DFT-PBEsol run on Rh in R-3m finished: bulk modulus = 296 GPa [experiment: Rh (Fm-3m): bulk modulus 270.4 GPa (300 K)]
PET-OMat-S (machine-learned potential) run on Li2MgZnAs2 in P-4m2 finished: bulk modulus = 52 GPa
DFT-PBEsol run on Zn3Ta2O8 in Cmce finished: bulk modulus = 113 GPa
PET-OMat-S (machine-learned potential) run on Sc3TiGa2Co6 in Immm finished: bulk modulus = 139 GPa
PET-OMAD-S+D3(BJ) (machine-learned potential) run on Zn3ScAlS6 in R3m finished: bulk modulus = 76 GPa
DFT-PBEsol run on MgMoO4 in P21/c finished: bulk modulus = 13 GPa
DFT-HSE06 run on BaSr2Zn in P4/mmm finished: bulk modulus = 14 GPa
DFT (LDA) run on SnPb5Te6 in P-31m finished: bulk modulus = 46 GPa
PET-OMAD-S (machine-learned potential) run on K4NaLi3S2Se2 in Fmm2 finished: bulk modulus = 25 GPa
PET-MAD-S 1.6 (machine-learned potential) run on Cu2Si in Cmcm finished: bulk modulus = 133 GPa
DFT-PBEsol run on Rb2TaSCl5 in I4mm finished: bulk modulus = 13 GPa
PET-OMat-S (machine-learned potential) run on MgSbSe2Br in C2/m finished: bulk modulus = 21 GPa
rVV10 run on Zr4STe7 in P3m1 finished: bulk modulus = 34 GPa
DFT (LDA) run on Pb3Si5 in Cm finished: bulk modulus = 63 GPa
DFT-PBEsol run on CaLa2Ir in R3m finished: bulk modulus = 26 GPa
DFT-PBEsol run on Na4LiI5 in Immm finished: bulk modulus = 18 GPa